tetragonal Rb2MgI2Cl2 (#139)
functional: PBEsol
incompressibility: 15 GPa

tetragonal SrCdF4 (#88)
functional: PET-MAD-S 1.6+D3(BJ) (machine-learned potential)
remark: doubtful
incompressibility: 90 GPa

tetragonal AgCuIn2Se4 (#121)
functional: PBEsol
incompressibility: 59 GPa

cubic Sc3AlO (#221)
functional: PBEsol
incompressibility: 111 GPa

tetragonal HfMo3 (#123)
functional: HSE06
incompressibility: 226 GPa

tetragonal V2Ru3Zn (#123)
functional: HSE12
incompressibility: 253 GPa

hexagonal ScIrGa (#187)
functional: HSE06
incompressibility: 154 GPa

trigonal MgPb3Sn2Se6 (#156)
functional: PBEsol
incompressibility: 56 GPa